| formula | symmetry | method | result |
|---|---|---|---|
| Zr6TaN8 (zirconium tantalum nitride) | Fm-3m, no. 225 | DFT-r2SCAN | density 7.46 g/cm³; energy above competing phases 9 meV/atom; cohesive energy 7.15 eV/atom; states at Fermi level 0.27 per eV per atom |
| Ti3TaFe2NiIrAs4 | Pmm2, no. 25 | DFT-r2SCAN | density 8.88 g/cm³; energy above competing phases 41 meV/atom; cohesive energy 5.23 eV/atom |
| Mg2PbN (magnesium lead nitride) | P63/mmc, no. 194 | DFT-r2SCAN | density 6.37 g/cm³; cohesive energy 3.31 eV/atom; states at Fermi level 0.309 per eV per atom |
| Ca4Tm9H4O8F15 | P63mc | DFT-r2SCAN | density 7.09 g/cm³; energy above competing phases 25 meV/atom |
| intermetallic NiRh2Be6 | P-3m1, no. 164 | DFT-r2SCAN | density 6.24 g/cm³; energy above competing phases 79 meV/atom; cohesive energy 4.70 eV/atom; states at Fermi level 0.33 per eV per atom |
| Sm3Cu2O6 (samarium copper oxide) | I4/mmm, no. 139 | DFT-r2SCAN | density 7.89 g/cm³; energy above competing phases 49 meV/atom; states at Fermi level 0.09 per eV per atom |
| KAgAl2S4 (potassium silver aluminum sulfide) | Pbca, no. 61 | r²SCAN+rVV10 | density 3.09 g/cm³; cohesive energy 4.16 eV/atom |
| Bi2Ti2O7 (bismuth titanium oxide) | P31, no. 144 | DFT-r2SCAN | density 7.27 g/cm³; energy above competing phases 23 meV/atom; cohesive energy 5.48 eV/atom |
| K2Zn3Te4 (potassium zinc telluride) | Ibam, no. 72 | r²SCAN+rVV10 | density 4.69 g/cm³; cohesive energy 2.67 eV/atom |
| Ta4CoGe | Cmme | DFT-r2SCAN | density 14.71 g/cm³; energy above competing phases 59 meV/atom; cohesive energy 7.02 eV/atom; states at Fermi level 0.65 per eV per atom |
| CaMnNCl | Pmmn | DFT-r2SCAN | density 3.52 g/cm³; energy above competing phases 15 meV/atom; cohesive energy 4.37 eV/atom |
| Cs4SiTe4 | P-43n, no. 218 | r²SCAN+rVV10 | density 4.16 g/cm³; energy above competing phases -10 meV/atom; cohesive energy 3.04 eV/atom |
| AgBi5Te2 (silver bismuth telluride) | P-3m1, no. 164 | r²SCAN+rVV10 | density 8.73 g/cm³; energy above competing phases 31 meV/atom; cohesive energy 2.70 eV/atom; states at Fermi level 0.062 per eV per atom |
| AuSi2P3 | P3m1, no. 156 | HSEsol | density 5.21 g/cm³; energy above competing phases 124 meV/atom |
| K2NiP2 (potassium nickel phosphide) | Cmcm, no. 63 | DFT-r2SCAN | density 2.71 g/cm³; energy above competing phases -35 meV/atom; cohesive energy 3.21 eV/atom |
| BeAl4B7 (beryllium aluminum boride) | P-6m2, no. 187 | DFT-r2SCAN | density 3.08 g/cm³; energy above competing phases 90 meV/atom; cohesive energy 5.10 eV/atom; states at Fermi level 0.11 per eV per atom |